At the DFT-r2SCAN level, Hf0.5Zr0.5O2 (polar orthorhombic, Pca2_1) co-doped with Y on 6.25% and Ti on 3.12% of cation sites, with charge-compensating vacancies on 1.56% of the O sublattice (no applied stress, random alloy modelled by one Zr15Hf14Y2TiO63 SQS, single-domain, axis convention: 1 the longest axis, 3 parallel to P on the fluorite-referenced branch) (remark: not checked against measurements) shows a stiffness coefficient C11 of 336 GPa, a stiffness coefficient C22 of 383 GPa, a stiffness coefficient C33 of 386 GPa, a stiffness coefficient C23 of 127 GPa, a stiffness coefficient C13 of 103 GPa and a stiffness coefficient C12 of 131 GPa. According to DFT-r2SCAN, polar orthorhombic (Pca21) ZrO2 ((001) film at -2% biaxial strain, single domain, axis 1 the long one and 3 along the polarization as counted from fluorite) (remark: not checked against measurements) has a stiffness coefficient C11 of 438 GPa, a stiffness coefficient C22 of 396 GPa, a stiffness coefficient C33 of 409 GPa, a stiffness coefficient C23 of 148 GPa, a stiffness coefficient C13 of 133 GPa and a stiffness coefficient C12 of 191 GPa.